## TiSTe, sheet, +1.5% uniaxial strain in its plane, at right angles to a shortest lattice vector, other dimensions held
rSCAN results
work function: 5.18 eV

## cadmium zinc sulfide (CdZnS2) in P-6m2
rVV10 results
volume: 25.5 Å³ per atom

## magnesium cadmium mercury selenide (MgCd2HgSe4) in Pmm2, -3% uniaxial strain along [010]
GGA-PBE results
energy relative to the unstrained cell: 3.729 meV/atom
uniaxial stress, positive in tension: -1.310 GPa

## C15 W2Zr, -3.6% biaxial strain in the (001) plane, other dimensions held
GGA-PBE results
lowest optical phonon at the zone centre (negative if imaginary): 134.9 cm⁻¹

## WMo3S8 in P-6m2
PBE+D3(BJ) results
bulk modulus: 63 GPa

## Mo2Ni in Fm-3m
EAM (force field) results
lowest optical phonon at the zone centre (negative if imaginary): 191.2 cm⁻¹

## magnesium cadmium zinc oxide (MgCd2ZnO4) in Amm2, -3.6% biaxial strain in the (001) plane
TPSS results
calculated smallest direct gap: 0.396 eV

## SnHfSrPbO6 in Pmmm, at 6 GPa
GGA-PBE results
lattice constant a: 4.106 Å
lattice constant b: 5.760 Å
lattice constant c: 5.770 Å
density: 8.373 g/cm³
mean distance to the nearest neighbour: 2.205 Å
shortest distance from O to its first shell of neighbours: 2.030 Å

## hafnium nickel silicide (HfNiSi) in F-43m, -1.5% biaxial strain in the (001) plane
PW91 results
lowest optical phonon at the zone centre (negative if imaginary): 241.4 cm⁻¹

## ScYLa2Be4O10 in P1
GGA-PBEsol results
longest distance from O to its first shell of neighbours: 1.682 Å

## hexagonal ZnSe, +1.5% biaxial strain in the (0001) plane
GGA-PBE results
calculated band gap: 1.16 eV
experimental value: unstrained ZnSe (wurtzite, P63mc): band gap = 2.8 eV (300 K, direct)

## ZrTiSi2 in Cmmm
GGA-PBE results
density of states within about 0.2 eV of the Fermi level: 0.556 states/eV per atom